Calculated properties

Within DFT (LDA), an atomically thin sheet of TaMoSe4 is found to have a work function of 5.66 eV.
Within DFT-PBE, an atomically thin sheet of TaSnSe4 is found to have a work function of 5.19 eV.
Within DFT (LDA), an atomically thin sheet of MnSe (remark: not the ground state) is found to have a work function of 4.64 eV.
Within DFT-r2SCAN, an atomically thin sheet of ReMoS4 (in the unit cell of ReMoSe4) is found to have a work function of 4.56 eV.
Within DFT-r2SCAN, an atomically thin sheet of SnCuO2 (remark: doubtful) is found to have a work function of 5.08 eV.
Within DFT-HSE06, a sheet of CeLaTe6 (remark: doubtful: this k-mesh is coarse for a metal) is found to have a work function of 4.84 eV.
Within DFT-PBEsol, an atomically thin sheet of VGe2As (in-plane εxx = εyy = -1%) is found to have a work function of 4.46 eV.
Within rev-vdW-DF2, an atomically thin sheet of TaSe2 is found to have a work function of 5.49 eV.
Within DFT-PBE, an atomically thin sheet of TaS2 is found to have a work function of 5.98 eV.
Within optB86b-vdW, an atomically thin sheet of WTe2 is found to have a work function of 4.58 eV.
Within DFT-PBE, an atomically thin sheet of NbSnS2Se2 is found to have a work function of 5.52 eV.
Within DFT-PBE, an atomically thin sheet of TiSnSe4 (in-plane εxx = εyy = +1.5%) is found to have a work function of 5.92 eV.